Simulation summary

According to HSE06+D3(BJ), CuAgIrBr6 in R3 (-1.2% biaxial strain in the (0001) plane) has a highest spin moment of any atom of 0.369 Bohr magnetons.

According to r²SCAN, tetragonal MgSc2Ir intermetallic in P4/mmm has a θ_D from elastic constants of 296.2 K.

According to BLYP+D3, monoclinic InGaAl4Se6 (indium gallium aluminum selenide) in Cm has a m_e* of 0.33 m_e.

At the PBEsol level, tetragonal Co3Pt intermetallic in I4/mmm (uniaxial strain ε = -3% along [001]) shows a lattice constant a of 3.649 angstrom, a c lattice constant of 13.97 angstrom, a calculated density of 13.28 g/cm^3, a mean nearest-neighbour (NN) spacing of 2.524 angstrom, a minimum distance from Co to its nearest neighbors of 2.524 angstrom and a maximum first-shell Co–neighbour separation r_max of 2.580 angstrom.

According to MVS, rhombohedral ordered Zn0.25Hg0.75S0.25Te0.75 in R3m has a m_h* (harmonic average over directions) of 0.212 m_e.

At the MACE-MPA-0 (machine-learned potential) level, monoclinic CaSnZn2O4 (calcium tin zinc oxide) in P2/m shows a minimum optical phonon frequency ω_min at the Γ point (imaginary modes negative) of -89.01 1/cm.

According to MS1, rhombohedral Lu3RhO (lutetium rhodium oxide) in R-3c has a DOS near E_F (about ±0.2 eV) of 0.851 states/eV per atom.

According to PBEsol, Sr2In6Ge in P-3m1 has an elastic stiffness coefficient c33 of 62.38 GPa, an elastic stiffness coefficient c44 of 19.15 GPa, an isotropic Poisson ratio (VRH) of 0.316, a longitudinal sound velocity v_l (polycrystalline) of 3.242 km/s, a polycrystalline shear wave velocity of 1.682 km/s and a θ_D from elastic constants of 187.3 K.